{"compound": "sapphire (alumina)", "system": "gold at an interstitial site", "method": "HSE06", "remark": "a lower state may be missing; the carriers may be the host's own; the guest may have taken a host atom's site; this method missed its lab check on levels", "ZPL position for electron capture by a center of charge +2 [eV]": 5.22, "relaxation energy for electron capture in charge state +2 [eV]": 1.65, "mean energy of the phonons coupled to electron capture by a center of charge +2 [meV]": 72, "classical NMP barrier (e⁻ capture, initial charge state +2) [eV]": 1.93, "peak emission energy Eem for electron capture at charge +2 (if radiative) [eV]": 3.57, "PL band width W(300 K) for electron capture by the +2 state [eV]": 0.86}
{"compound": "hawleyite (cadmium sulfide)", "system": "molybdenum at an interstitial site", "method": "r2SCAN with HSE06 band edges", "remark": "a lower state may be missing; an unsure finite-size correction", "ZPL for capture of a valence-band hole (initial charge state +2) [eV]": 1.09, "relaxation energy E_rel (hole capture, initial charge +2) [eV]": 0.98, "⟨ħω⟩ (h⁺ capture, initial q = +2) [meV]": 17, "lower bound on the Huang–Rhys factor S for hole capture in charge state +2": 55.9, "classical NMP hole-capture barrier (initial charge state +2) [eV]": 0.00}
{"compound": "h-boron nitride", "space_group": "#194", "system": "rhodium-for-boron substitution", "method": "DD-RSH-CAM", "ZPL for capture of a valence-band hole (initial charge state -1) [eV]": 4.45, "relaxation energy E_rel (hole capture, initial charge -1) [eV]": 0.68, "⟨ħω⟩ (h⁺ capture, initial q = -1) [meV]": 103, "lower bound on the Huang–Rhys factor S for hole capture in charge state -1": 6.6, "classical NMP hole-capture barrier (initial charge state -1) [eV]": 5.20, "vertical emission energy for radiative hole capture by the -1 state [eV]": 3.77}
{"compound": "Pb2ZrTiO6", "space_group": "R3m", "system": "interstitial Ru", "method": "r2SCAN with HSE06 band edges", "remark": "a lower state may be missing", "ZPL for capture of a valence-band hole (initial charge state +1) [eV]": 2.16, "relaxation energy E_rel (hole capture, initial charge +1) [eV]": 0.55, "⟨ħω⟩ (h⁺ capture, initial q = +1) [meV]": 49, "lower bound on the Huang–Rhys factor S for hole capture in charge state +1": 11.1, "classical NMP hole-capture barrier (initial charge state +1) [eV]": 1.18, "300 K emission peak width (FWHM) for capture of a VBM hole by the +1 charge state [eV]": 0.45}
{"compound": "ferroelectric lithium niobate", "system": "zinc at an interstitial site", "method": "r2SCAN with HSE06 band edges + a polaron self-interaction correction", "remark": "a lower state may be missing; the guest may have taken a host atom's site", "ZPL for capture of a valence-band hole (initial charge state +1) [eV]": 4.42, "relaxation energy E_rel (hole capture, initial charge +1) [eV]": 0.59, "⟨ħω⟩ (h⁺ capture, initial q = +1) [meV]": 79, "lower bound on the Huang–Rhys factor S for hole capture in charge state +1": 7.4, "classical NMP hole-capture barrier (initial charge state +1) [eV]": 6.23, "300 K emission peak width (FWHM) for capture of a VBM hole by the +1 charge state [eV]": 0.53}
{"compound": "CuAu-I GaAlAs2", "system": "carbon-for-aluminum substitution, chemically ordered alloy", "method": "DD-RSH-CAM", "remark": "this method missed its lab check on levels", "ZPL for capture of a valence-band hole (initial charge state 0) [eV]": 1.35, "relaxation energy E_rel (hole capture, initial charge 0) [eV]": 0.19, "⟨ħω⟩ (h⁺ capture, initial q = 0) [meV]": 30, "lower bound on the Huang–Rhys factor S for hole capture in charge state 0": 6.4, "classical NMP hole-capture barrier (initial charge state 0) [eV]": 1.78, "vertical emission energy for radiative hole capture by the 0 state [eV]": 1.16}
{"compound": "monoclinic YAl3N4", "space_group": "#8", "system": "ruthenium-for-aluminum substitution, ordered compound, not a random alloy, Wyckoff site 2a, 4 × N at d_avg = 1.95 Å", "method": "r2SCAN with HSE06 band edges", "ZPL for capture of a valence-band hole (initial charge state 0) [eV]": 2.02, "relaxation energy E_rel (hole capture, initial charge 0) [eV]": 0.70, "⟨ħω⟩ (h⁺ capture, initial q = 0) [meV]": 63, "lower bound on the Huang–Rhys factor S for hole capture in charge state 0": 11.0, "classical NMP hole-capture barrier (initial charge state 0) [eV]": 0.63, "300 K emission peak width (FWHM) for capture of a VBM hole by the 0 charge state [eV]": 0.54}
{"compound": "CaF2", "space_group": "Fm-3m", "system": "interstitial C", "method": "HSE06", "remark": "a lower state may be missing; this method missed its lab check on levels", "ZPL for capture of a valence-band hole (initial charge state 0) [eV]": 4.81, "relaxation energy E_rel (hole capture, initial charge 0) [eV]": 3.14, "vertical emission energy for radiative hole capture by the 0 state [eV]": 1.67, "300 K emission peak width (FWHM) for capture of a VBM hole by the 0 charge state [eV]": 1.10}
{"compound": "zinc-blende GeSi", "system": "silver-for-silicon substitution", "method": "DD-RSH-CAM", "ZPL for capture of a valence-band hole (initial charge state -1) [eV]": 0.63, "relaxation energy E_rel (hole capture, initial charge -1) [eV]": 0.12, "⟨ħω⟩ (h⁺ capture, initial q = -1) [meV]": 31, "lower bound on the Huang–Rhys factor S for hole capture in charge state -1": 4.0, "classical NMP hole-capture barrier (initial charge state -1) [eV]": 0.52, "vertical emission energy for radiative hole capture by the -1 state [eV]": 0.50}
{"compound": "alpha-gallium oxide", "space_group": "#167", "system": "nickel-for-gallium substitution", "method": "HSE06", "remark": "this method missed its lab check on levels", "ZPL position for electron capture by a center of charge 0 [eV]": 2.87, "relaxation energy for electron capture in charge state 0 [eV]": 1.21, "mean energy of the phonons coupled to electron capture by a center of charge 0 [meV]": 74, "lower limit of the Huang-Rhys parameter for electron capture at q = 0": 16.3, "classical NMP barrier (e⁻ capture, initial charge state 0) [eV]": 0.57, "peak emission energy Eem for electron capture at charge 0 (if radiative) [eV]": 1.66}
{"compound": "monoclinic ScAl7N8", "space_group": "#8", "system": "hafnium-for-scandium substitution, chemically ordered alloy", "method": "DD-RSH-CAM", "remark": "a lower state may be missing; this method missed its lab check on levels", "ZPL for capture of a valence-band hole (initial charge state 0) [eV]": 5.45, "relaxation energy E_rel (hole capture, initial charge 0) [eV]": 1.19, "⟨ħω⟩ (h⁺ capture, initial q = 0) [meV]": 73, "lower bound on the Huang–Rhys factor S for hole capture in charge state 0": 16.2, "classical NMP hole-capture barrier (initial charge state 0) [eV]": 3.82, "vertical emission energy for radiative hole capture by the 0 state [eV]": 4.26}
{"compound": "LiNbO3-type lithium tantalate", "system": "arsenic-for-tantalum substitution", "method": "r2SCAN with HSE06 band edges", "ZPL for capture of a valence-band hole (initial charge state -2) [eV]": 3.39, "relaxation energy E_rel (hole capture, initial charge -2) [eV]": 1.07, "⟨ħω⟩ (h⁺ capture, initial q = -2) [meV]": 81, "lower bound on the Huang–Rhys factor S for hole capture in charge state -2": 13.2, "classical NMP hole-capture barrier (initial charge state -2) [eV]": 1.26, "300 K emission peak width (FWHM) for capture of a VBM hole by the -2 charge state [eV]": 0.73}
{"compound": "Si2ON2", "space_group": "Cmc21", "system": "K on Si's site", "method": "r2SCAN with HSE06 band edges", "remark": "an unsure finite-size correction", "ZPL for capture of a valence-band hole (initial charge state -3) [eV]": 3.76, "relaxation energy E_rel (hole capture, initial charge -3) [eV]": 0.68, "⟨ħω⟩ (h⁺ capture, initial q = -3) [meV]": 83, "lower bound on the Huang–Rhys factor S for hole capture in charge state -3": 8.2, "classical NMP hole-capture barrier (initial charge state -3) [eV]": 3.49, "300 K emission peak width (FWHM) for capture of a VBM hole by the -3 charge state [eV]": 0.58}
{"compound": "rutile germanium dioxide", "system": "sodium-for-germanium substitution", "method": "DD-RSH-CAM", "ZPL position for electron capture by a center of charge -2 [eV]": 2.57, "relaxation energy for electron capture in charge state -2 [eV]": 1.57, "mean energy of the phonons coupled to electron capture by a center of charge -2 [meV]": 60, "lower limit of the Huang-Rhys parameter for electron capture at q = -2": 26.5, "classical NMP barrier (e⁻ capture, initial charge state -2) [eV]": 0.16, "peak emission energy Eem for electron capture at charge -2 (if radiative) [eV]": 0.99}
{"compound": "α-silicon nitride", "space_group": "#159", "system": "bromine-for-nitrogen substitution, Wyckoff position 6c, coordinated by 3 Si at an average distance of 1.73 Å", "method": "DD-RSH-CAM", "remark": "a charge may not be stable", "ZPL for capture of a valence-band hole (initial charge state -1) [eV]": 4.42, "relaxation energy E_rel (hole capture, initial charge -1) [eV]": 1.18, "⟨ħω⟩ (h⁺ capture, initial q = -1) [meV]": 66, "lower bound on the Huang–Rhys factor S for hole capture in charge state -1": 17.8, "classical NMP hole-capture barrier (initial charge state -1) [eV]": 2.22, "vertical emission energy for radiative hole capture by the -1 state [eV]": 3.24}
{"compound": "rutile titanium dioxide", "system": "carbon-for-oxygen substitution", "method": "r2SCAN with HSE06 band edges", "remark": "a charge may not be stable", "ZPL for capture of a valence-band hole (initial charge state -2) [eV]": 2.17, "relaxation energy E_rel (hole capture, initial charge -2) [eV]": 0.70, "⟨ħω⟩ (h⁺ capture, initial q = -2) [meV]": 68, "lower bound on the Huang–Rhys factor S for hole capture in charge state -2": 10.3, "classical NMP hole-capture barrier (initial charge state -2) [eV]": 0.77, "300 K emission peak width (FWHM) for capture of a VBM hole by the -2 charge state [eV]": 0.55}